bare MgO(100), surface Mg atom (bonded to 5 O; 2.2 Å below the adsorbate-free surface's top heavy atom) beside intact adsorbed SiH2Cl2, coverage 0.71 per nm²
functional: HSE06 ΔSCF on r²SCAN+rVV10 geometries
remark: its lab check passed, but had no case like this; its calibration, in a metal, may not carry over; a bond of the surface opens
core-level Mg 2p3/2 binding energy (from the vacuum level of the adsorbate-free surface, calibrated to one measured line): 53.64 eV